DFT results

| Formula | Symmetry | System | Method | Remark | Result | measured |
|---|---|---|---|---|---|---|
| Au1 Cd4 | I4/m | - | DFT-LDA | - | lowest optical phonon at the zone centre (negative if imaginary) 81.86 cm⁻¹ | - |
| Cu2 Ge1 Sb2 Sr1 | P-3m1 | - | vdW-DF-C09 | - | density of states within about 0.2 eV of the Fermi level 0.121 states/eV per atom | - |
| Ba1 Ca1 Cd8 Co4 Mg4 Sr2 | I4/mmm | - | HSEsol | - | computed band gap 0.00 eV | - |
| C1 Ge1 Si1 | Ima2 | - | r²SCAN+D3(BJ) | - | density of states within about 0.2 eV of the Fermi level 0.347 states/eV per atom | - |
| Ag4 Pd2 Ti1 | C2/m | - | r2SCAN meta-GGA | - | lattice constant a 9.553 Å; lattice constant b 3.728 Å; lattice constant c 6.464 Å; density 10.05 g/cm³; mean distance to the nearest neighbour 2.716 Å; β of the conventional cell 96.41 ° | - |
| KLiZnTe2 | I-4m2 | - | HSE06 hybrid DFT | - | computed smallest direct gap 2.534 eV | - |
| Li3 Na1 S2 Se2 Zr1 | Cmm2 | - | DFT (PBEsol) | - | bulk modulus 21 GPa | - |
| Ga2 Ir3 Ti5 | P3m1 | - | r2SCAN meta-GGA | - | density of states within about 0.2 eV of the Fermi level 0.979 states/eV per atom | - |
| red lead (Pb$_3$O$_4$) | - | biaxially strained by +1% in the (100) plane | r2SCAN meta-GGA | - | computed band gap 1.47 eV | unstrained Pb3O4 (red lead, P42/mbc): band gap = 2.14 eV |
| Ba2 Ni1 Pt1 S6 | Fm-3m | 2 GPa | r2SCAN meta-GGA | - | volume 20.9 Å³/atom | - |
| Al1 Ca1 Ga1 Se3 Te1 | P1 | - | HSE06 hybrid DFT | doubtful: it includes the strain energy of another functional's geometry | energy of formation -1.10 eV/atom | - |
| Fe5 Ni6 Pd1 | Cmmm | - | DFT (PBEsol) | - | longest distance from Ni to its first shell of neighbours 2.586 Å | - |